First-principles data

r²SCAN+rVV10 gives the etch step (*O)3Si(OH) + HF(g) + HF(g) → (*O)3SiF + HF(g) + H2O(g) (HF replacing OH, with a second HF as the proton's relay) on amorphous SiO2 surface with OSiMe3 and OH coverages of 2.1 and 2.1 nm⁻², respectively (at the Si that starts bonded to O at 1.60, O at 1.61, O at 1.62 and O at 1.65 Å, whose 1.62 Å bond breaks, 1.45 nm² cell) (remark: not checked against measurements; one patch of a glass that a learned potential made; one site of one small amorphous model) a coadsorption energy E_coads of both reactant molecules (negative = bound) of -1.18 eV, a relative energy of the separated products (separated reactants = 0) of -0.15 eV, an E(adsorbed products) − E(separated reactants) of -1.26 eV and a total desorption energy of the two gaseous products of 1.11 eV.